compound; symmetry; case; method; lattice thermal conductivity κL of an individual 100 nm crystallite along the a axis [W m-1 K-1]; intragranular κ_lat along the b axis (grain size 100 nm) [W m-1 K-1]; intragranular κ_lat along the c axis (grain size 100 nm) [W m-1 K-1]
Sr5Ga2N4; Cmce; at 600 K; DFT-r2SCAN; 1.2; 1.2; 0.82
LiFeSe4O10; Pnc2, #30; absolute temperature 300 K; r2SCAN+U; 1.3; 1.9; 1.2
CdInPSe; R3m, #160; absolute temperature 600 K; r2SCAN+rVV10; 2.6; 2.6; 1.9
rhodochrosite (MnCO3); R-3c, #167; absolute temperature 300 K; r2SCAN+U; 5.4; 5.4; 4.8
CaScGaS4; Imma; at 300 K; DFT-r2SCAN; 4.0; 4.6; 4.5
manganese oxide (Mn3O4); Pbcm, #57; absolute temperature 600 K; r2SCAN+U; 2.3; 2.0; 2.4
potassium zirconium oxide (K2ZrO3); Pnma, #62; absolute temperature 300 K; DFT-r2SCAN; 3.0; 1.2; 1.2
SrGaPO; P63mc, #186; absolute temperature 600 K; DFT-r2SCAN; 4.2; 4.2; 2.1